{"compound": "Ba2MgH6", "space_group": "#164", "method": "hybrid DFT (HSE06)", "calculated least direct gap [eV]": 3.97}